Computed values

r²SCAN+rVV10 gives interstitial Ta in 2H-WSe2 (P63/mmc) a nearest-neighbour Ta–Se distance, charge state 0 of 2.29 Å and a nearest-neighbour Ta–Se distance, charge state -2 of 2.31 Å.

DD-RSH-CAM predicts that interstitial Ta in GeAsSe (Pnna) (remark: this charge state isn't settled) has a nearest-neighbour Ta–Se distance, charge state +4 of 2.42 Å, a nearest-neighbour Ta–Se distance, charge state +3 of 2.49 Å, a nearest-neighbour Ta–Se distance, charge state +2 of 2.62 Å, a nearest-neighbour Ta–Ge distance, charge state +1 of 2.50 Å, a nearest-neighbour Ta–Se distance, charge state 0 of 2.48 Å and a nearest-neighbour Ta–Se distance, charge state -1 of 2.48 Å.

DD-RSH-CAM predicts that interstitial Ta in arsenic selenide (C2/m) (remark: the guest may have taken a host atom's site) has a nearest-neighbour Ta–Se distance, charge state +3 of 2.51 Å.